DFT results

crystal  space group  case  method  result
tetragonal TiTaNb2Co8  P-4m2  -  r2SCAN+rVV10  density of states N(E) averaged over approximately E_F ± 0.4 eV 1.095 states/eV per atom; electron spin polarization in an energy window around E_F 1.15 %; maximum spin magnetic moment on a single atom 1.574 μ_B
tetragonal YAu2GaAl  P4/nmm  neutral point defect V_Ga, 30-atom supercell  r2SCAN+SOC  density of states N(E) averaged over approximately E_F ± 0.4 eV 0.427 states/eV per atom
monoclinic Ca2NiSn2  C2/m  point defect Al_Sn (9-fold site), 1 of 12 replaced  r2SCAN+rVV10  density of states N(E) averaged over approximately E_F ± 0.4 eV 0.530 states/eV per atom
WC-type RuB  -  -  DFT-r2SCAN  density of states N(E) averaged over approximately E_F ± 0.4 eV 0.285 states/eV per atom
hexagonal Ti6Ga2P  P-62m  -  DFT-HSE06  density of states N(E) averaged over approximately E_F ± 0.4 eV 0.610 states/eV per atom
trigonal CoAu2Cu3Sn6  P3m1  neutral point defect V_Cu (next to 1 Au, 1 Cu and 6 Sn), 36-atom supercell  DFT-PBEsol  density of states N(E) averaged over approximately E_F ± 0.4 eV 0.453 states/eV per atom
Sc2TeSe  P-6m2  neutral Sc vacancy, 36-atom cell  DFT-r2SCAN  density of states N(E) averaged over approximately E_F ± 0.4 eV 0.652 states/eV per atom
orthorhombic Hf3Co  Cmcm  neutral point defect V_Co, 24-atom supercell  DFT (LDA)  density of states N(E) averaged over approximately E_F ± 0.4 eV 1.225 states/eV per atom